{"compound": "hydroxylated α-Al2O3(0001) (15.3 bridging OH/nm²)", "system": "band of the O-H stretch of hydrogen-bonded OH bonded to two Al and Ru (the higher in wavenumber of 2 such; one mode per cell) at the reacting site after the step O-H* + Ru(EtCp)2 → O-Ru(EtCp)* + EtCpH, slab model with a cell area of 1.4 nm²", "method": "rev-vdW-DF2", "remark": "not checked against measurements; the product may have lower forms", "IR intensity per cell with the field normal to the surface [km/mol]": 8.6}
{"compound": "4H-SiC (P63mc) with Cd on 2.78% of the Si sites (1.3×10²¹ cm⁻³)", "system": "periodic array of neutral dopants, site beside 4 C (hexagonal), at the undoped r2SCAN lattice, site symmetry 3m, no spin-orbit coupling", "method": "HSE06 on r2SCAN geometries", "remark": "not checked against measurements; another form is close in energy, and other methods may prefer it; the valence band edge is ill-defined", "calculated mean energy of the majority-spin in-gap impurity band above the valence band maximum [eV]": 0.19, "calculated lowest energy of the dopant-induced majority-spin band in the gap, referenced to the top of the valence band [eV]": 0.15, "calculated energy from the top of the valence band to the top of the majority-spin impurity band within the bandgap [eV]": 0.31, "occupied fraction of the impurity-derived majority-spin gap states [%]": 100, "Cd contribution to the majority-spin impurity band in the band gap [%]": 14, "degree of localisation of the majority-spin in-gap impurity band on the atoms neighbouring Cd [%]": 36}
{"compound": "β-Si3N4(0001) with surface densities of 6.0 nm⁻² for NH2 and 6.0 nm⁻² for NH", "system": "band of the antisymmetric C-H stretch of CH3 bonded to C (2 modes per cell) at the reacting site after the step N-H* + Si(nPr)(OMe)3 → N-Si(nPr)(OMe)2* + MeOH, slab model with a cell area of 1.5 nm²", "method": "rev-vdW-DF2", "remark": "the product may have lower forms", "d_avg of the bonds involved in the stretching mode [Å]": 1.103}
{"compound": "amorphous In-Ga-Zn oxide (In:Ga:Zn = 2:1:3)", "system": "O atom (bonded to 1 In and 3 Zn; 3.48 Å from the defect) at interstitial H (charge +1; as a hydroxyl; nearest metals Zn at 2.2 Å, Zn at 2.4 Å, Zn at 2.4 Å, Zn at 2.5 Å and Zn at 3.2 Å)", "method": "HSE06 on r2SCAN geometries", "remark": "such values missed their lab check; a learned potential made the glass; includes a lasting rearrangement of the glass", "¹⁷O quadrupolar coupling constant C_Q [MHz]": -3.38}